{"formula": "Mg3RuO5", "sg": "Cmc21", "xc": "DFT-r2SCAN", "theoretical Eg^dir [eV]": 0.39}
{"formula": "Li2AcV2O6", "sg": "I4/mmm", "xc": "DFT-r2SCAN", "formation energy per atom [eV atom⁻¹]": -2.7}